Calculated properties

Q: What does DFT (PBEsol) give for selenium at the oxygen position in kusachiite (Bi2CuO4) (on 1 of 16 sublattice sites) (remark: not the ground state)?
A: The substitution energy is 2.8 eV.

Q: What does r2SCAN+D3(BJ) give for selenium at the chlorine position in SrH4O2Cl2 (C2/c) (on 1 of 8 sublattice sites)?
A: The substitution energy is 3.4 eV.

Q: What does r2SCAN meta-GGA give for Sb substituting for Ge in Ni5SnGe (P4/mmm) (1 in 4)?
A: The substitution energy is 0.7 eV.

Task: estimate the SevenNet-0 (machine-learned potential) result for iron at the vanadium position (next to 6 Se) in Mo2V2S3Se5 (P3m1) (on 1 of 6 sublattice sites) (remark: doubtful: it includes the strain energy of another functional's geometry).
Answer: substitution energy 1.3 eV

Q: What does r2SCAN+SOC give for zinc at the copper position in MgCu2SnSe4 (Pmn21) (on 1 of 8 sublattice sites) (remark: doubtful: it includes the strain energy of another functional's geometry)?
A: The substitution energy is -0.2 eV.

Q: What does r2SCAN meta-GGA give for Ni substituting for Co in Fe2CoGe (F-43m) (1 in 8)?
A: The substitution energy is -0.2 eV.

Q: What does r2SCAN meta-GGA give for indium at the silicon position in Li2CdSiS4 (I-4) (on 1 of 4 sublattice sites)?
A: The substitution energy is 2.2 eV.

Task: estimate the r2SCAN+rVV10 result for selenium at the phosphorus position (site 2 of 2) in Ga4NP2As (Cm) (on 1 of 8 sublattice sites).
Answer: substitution energy 0.2 eV